Computed values

HSE06 ΔSCF on r²SCAN+rVV10 geometries run on α-cristobalite SiO2(101) surface with 4.9 single silanol groups per nm², N atom (in C6H20InN3; bonded to H, 2 C and In; donating an H bond to O; one of 2 alike) of reacted In(NMe2)3 (turned into C6H20InN3 (with H2 from the slab, on O)), adsorption density 0.61 nm⁻² (remark: its lab check passed, but had no case like this; other products may be lower) finished: core-level N 1s binding energy (from the vacuum level of the adsorbate-free surface, calibrated to one measured line) = 406.23 eV
PW6B95-D3(BJ)//ωB97X-D3(BJ) run on gaseous Ni(CH3)Cp (remark: the singlet is spin-contaminated, so the true gap may be twice this) finished: energy of the singlet relative to the triplet = 37.6 kJ/mol
HISS run on interstitially incorporated N2 molecule in amorphous gallium-zinc oxide (Ga:Zn molar ratio of 1:2), void-adjacent site where it sits as molecular N2 in charge state 0, one N bonded to Zn at 2.50 Å and the other to no metal, EF at the CBM, relative to N2 gas (remark: a learned potential made the glass; not checked against measurements; without dispersion; one site in one model) finished: formation energy (charge 0) = 0.32 eV
RPBE run on Si monovacancy on B20 RhSi(110) with Si termination, unreconstructed surface, lowest-energy termination (remark: the same calculation in r2SCAN missed its lab check on pure metals' adatoms; a lower path may exist) finished: migration barrier (across [001]) = 1.92 eV, activation energy of diffusion, formation plus migration (across [001], stoichiometric crystal at 300 °C) = 2.46 eV
r2SCAN run on wurtzite Al0.67Sc0.33N with germanium substituted on 6.25% of cation sites and a compensating cation-vacancy concentration of 2.08% of cation sites, stress-free, Al28Sc16Ge3N48 SQS supercell, one configuration (remark: the same calculation in HSE06 missed its lab check) finished: theoretical band gap (counting any defect levels) = 2.96 eV
DD-PBE0 run on H_i defect in amorphous In-Ga-Zn oxide, cation ratio In:Ga:Zn = 1:3:6, N = 154 atoms, sample 4 (remark: a learned potential made the glass; not checked against measurements) finished: transition level below conduction band (+1/-1, between each charge's most stable site, counting only the hydride at -1) = 0.27 eV, transition level below conduction band (+1/-1, between each charge's most stable site) = 0.59 eV
r2SCAN run on hcp Ru(0001) / 7.2 O atoms per nm² / CsCl-type RuAl(110) junction, bottom-to-top order, commensurate at 15:8 surface unit cells, ≤2% strain, close-packed directions aligned (remark: this method missed its lab check; an idealized interface; the parted faces rebuild; a lower structure may exist) finished: work of separation (at the weakest cut) = 2.42 J/m²
PBE0-D3(BJ)//ωB97X-D3(BJ) run on dissociative ionization of gaseous SiH2(NSi2H6) to SiH2⁺ + NSi2H6 + 2e⁻ by electron impact (remark: not checked against measurements) finished: thermochemical threshold energy at 0 K = 12.74 eV
r2SCAN run on elemental silicon (Si) (Fd-3m), sheared along [100] on (001), cell otherwise free to relax finished: distance between the Si-Si neighbours that the load stretches most (at 0% shear strain) = 2.356 Å, distance between the Si-Si neighbours that the load stretches most (at 1.4% shear strain) = 2.361 Å, distance between the Si-Si neighbours that the load stretches most (at 3.5% shear strain) = 2.370 Å, distance between the Si-Si neighbours that the load stretches most (at 7% shear strain) = 2.385 Å, distance between the Si-Si neighbours that the load stretches most (at 10.5% shear strain) = 2.400 Å, distance between the Si-Si neighbours that the load stretches most (at 14% shear strain) = 2.411 Å
PBEsol on r²SCAN geometries run on carborundum (SiC) (F-43m), substitutional O solute on the Si site at a coherent (111) twin boundary, rotational twin, defect charge q = 0 (remark: not checked against measurements; the reference site may not be converged) finished: segregation energy (on the site nearest the fault plane, negative if bound) = 0.005 eV
r²SCAN with spin–orbit coupling run on HgCa2 (Pnma), crystal structure from r2SCAN, cell edges b, a, c in order of increasing length finished: product ρλ of resistivity and mean free path (constant mean free path, along a) = 39.5 ×10⁻¹⁶ Ω m², product ρλ of resistivity and mean free path (constant mean free path, along b) = 15.6 ×10⁻¹⁶ Ω m², product ρλ of resistivity and mean free path (constant mean free path, along c) = 49.9 ×10⁻¹⁶ Ω m², product ρλ of resistivity and mean free path (constant mean free path, from the conductivity's mean over directions) = 27.4 ×10⁻¹⁶ Ω m²
r²SCAN on HSE06 geometries run on MgO (Fm-3m), N on O's site, charge +1, spin 1, about D3d symmetry, nucleus: O with 6 Mg at 2.08 to 2.11 Å, 2.98 Å from the atom with the most spin, mean of 6 alike (remark: in a test radical the isotropic part was over 25% off the all-electron value) finished: isotropic ¹⁷O hyperfine coupling a = -0.08 MHz, axial ¹⁷O hyperfine coupling b (A∥ = a + 2b) = -1.56 MHz